DFT results

Compound  Space group  Theory  Remark  Computed energy gap [eV]
GeMnTi6  C2/m  DFT-r2SCAN  -  0.00
Ca2LaYMg2Ta2O12  P1  DFT-r2SCAN  -  4.85
K2Se2Te  Cmc2_1  G0W0 with spin-orbit coupling  -  1.55
Al2Co3Ga2  R-3m  DFT-r2SCAN  -  0.00
CaCuMgVSe4  P21/m  DFT-r2SCAN  -  0.00
Fe2Li2NiO5  P-1  r²SCAN+U  -  1.93
CoGa2VTe6  P3m1  r²SCAN+rVV10  -  0.00
MgNNbO5Sc2  P1  DFT-HSE06  -  4.54
Ba2Zn4Mn2As2Te5  I-4m2  DFT-HSE06  -  0.80
Er2Y2Fe2NiCuC4  P-4m2  DFT-r2SCAN  4f levels left out  0.00
Ir3O5  P2_1/c  DFT-r2SCAN  -  0.00
Mg4O5V  P-3m1  DFT-r2SCAN  -  1.89